Calculated properties

rVV10 gives C6H10BrNO2 [P-1] an E_f of -0.38 eV atom⁻¹.
SCAN predicts that hexagonal Ag5Si [P-62m] (remark: doubtful: it includes the strain energy of another functional's geometry) has an E_f of 0.14 eV atom⁻¹.
DFT (PBEsol) gives triclinic Sn2GeTeSe3 [P1] (P1 order with 42% unlike pairs) an E_f of -0.27 eV atom⁻¹.
MACE-MPA-0 (machine-learned potential) predicts that monoclinic Sr2Sc2O5 [C2/m] has an E_f of -3.29 eV atom⁻¹.
OFR2 gives cubic HfLi4Zn [F-43m] an E_f of 0.26 eV atom⁻¹.
DFT (r2SCAN) predicts that monoclinic Ag2AlGaTe4 [Pc] has an E_f of -0.39 eV atom⁻¹.
DFT (PBEsol) predicts that SrCuSe2 [P4/mmm] has an E_f of -0.97 eV atom⁻¹.
DFT (r2SCAN) gives LiHfIrSn [F-43m] an E_f of -0.81 eV atom⁻¹.
r²SCAN+rVV10 gives triclinic C18H15BrF3NO [P1] (remark: doubtful: it includes the strain energy of another functional's geometry) an E_f of -0.29 eV atom⁻¹.
DFT (PBEsol) predicts that Hf2ZrSiS8 [P-42m] has an E_f of -1.23 eV atom⁻¹.
rVV10 gives orthorhombic C5H7Cl2N5 [Pnma] an E_f of -0.29 eV atom⁻¹.
PET-OMat-S (machine-learned potential) predicts that rhombohedral CdHgSSe [R3m] has an E_f of -0.38 eV atom⁻¹.